Crystal & Case & Method & Remark & Infrared intensity (per cell, field normal to the surface) [km/mol] \\
\hline
α-cristobalite SiO$_2$(101) with a single-silanol density of 4.9 nm⁻² & band of the O-H stretch of weakly hydrogen-bonded OH bonded to Si (the lower in wavenumber of 2 such; one mode per cell) at the reacting site before the step O-H* + Si(nPr)Cl3 → O-SiCl3* + C3H8, 1.6 nm² supercell & DFT (PBEsol) & not checked against measurements & 15 \\
clean 2×1-reconstructed Si(001) surface & band of the bend of SiH bonded to three Si (2 modes per cell) at the reacting site after the step SiH3CH3(g) → SiH2CH3* + H* (at the two atoms of one dimer (bare Si and bare Si)), 2.4 nm² supercell & rev-vdW-DF2 & not checked against measurements; the product may have lower forms & 0.2 \\
(0001) surface of β-Si$_3$N$_4$ bearing 6.0 NH$_2$ and 6.0 NH per square nanometer & band of the antisymmetric Si-N stretch of N bonded to Hf and two Si (one mode per cell) at the reacting site after the step N-H* + HfCl4 → N-HfCl3* + HCl, 1.5 nm² supercell & DFT (PBEsol) & not checked against measurements; the product may have lower forms & 48 \\